Computed values

Within PET-OMat-S (machine-learned potential), HfZr4Ag (P4/mmm) (remark: without LO-TO splitting) is found to have a highest-frequency Γ mode without LO–TO splitting of 182 1/cm.

Within PET-OMat-S (machine-learned potential), AgCu2Al4 (Cmmm) (remark: without LO-TO splitting) is found to have a highest-frequency Γ mode without LO–TO splitting of 325 1/cm.

Ga2PAs (P3m1) (on the lattice of In2PAs) was studied in MACE-MPA-0 (machine-learned potential) (remark: without LO-TO splitting), where its highest-frequency Γ mode without LO–TO splitting equals 272 1/cm.

Within PBEsol, SnSiO3 (Cmcm) (remark: without LO-TO splitting) is found to have a highest-frequency Γ mode without LO–TO splitting of 755 1/cm.